First-principles data

crystal  space group  system  method  remark  result
Mo2GaC  No. 187  -  HSE06  doubtful: the average over energy may be far from the value at the Fermi level itself, and can even change the other way  density of states within about 0.2 eV of the Fermi level 0.387 states/eV per atom
Ni4Cu5In3  P3m1  -  MACE-MPA-0 (machine-learned potential)  -  formation energy -0.01 eV per atom
RbNaMoF6  No. 149  -  SevenNet-0 (machine-learned potential)  -  shear modulus (Hill average) 6.69 GPa; Young's modulus (Hill average) 17.91 GPa; elastic constant C11 33.39 GPa; elastic constant C12 20.40 GPa; elastic constant C13 12.26 GPa; elastic constant C33 20.17 GPa
C14H14N4O6  No. 2  under 4.5 GPa pressure  HSE06+D3(BJ)  -  computed band gap 3.44 eV
MnNi3Ga2  No. 164  FM configuration  PBEsol  -  lattice constant a 4.038 Å; lattice constant c 4.990 Å; density 8.728 g/cm³; mean distance to the nearest neighbour 2.446 Å
Sc2BiSbO8  Cmmm  -  HSE06  -  computed smallest direct gap 2.067 eV
C18H4F4N4Te4  No. 2  -  HSE06+D3  -  volume 14.4 Å³ per atom
In7N3Sb2As2  P1  -  TASK  -  reflectance at 589 nm 34.58 %; refractive index at 589 nm 3.586; extinction coefficient at 589 nm 0.946; refractive index at 193 nm 1.661; extinction coefficient at 193 nm 2.005
InGeP  No. 160  -  PET-OMat-S (machine-learned potential)  -  formation energy 0.04 eV per atom
carbon dioxide (CO2)  No. 225  -  SevenNet-0 (machine-learned potential)  doubtful: it includes the strain energy of another functional's geometry  energy relative to the Pa-3 structure 3280 meV/atom
Ga3P2As  No. 71  in the In3P2As lattice  HSE06  -  computed band gap 0.00 eV
Ta6FeP2  P-62m  +2.25% shear strain between [1-100] and [11-20]  r2SCAN+SOC  -  density of states within about 0.2 eV of the Fermi level 0.641 states/eV per atom; energy relative to the unstrained cell 2.530 meV/atom; shear stress 2.342 GPa
MoTaS4  No. 59  -  r2SCAN+D3(BJ)  -  volume 18.7 Å³ per atom
Ba2Mg2Sb2O  I4/mmm  -  SevenNet-l3i5 (machine-learned potential)  -  volume 28.1 Å³ per atom
Mo2Ga2C  No. 194  -  LDA  -  density of states within about 0.2 eV of the Fermi level 0.418 states/eV per atom
Hg4STe3  No. 156  -  PBEsol  -  density 7.804 g/cm³; mean distance to the nearest neighbour 2.721 Å; lattice constant a 4.502 Å; lattice constant c 14.76 Å; mean distance from the Hg site to its 4 nearest neighbours 2.764 Å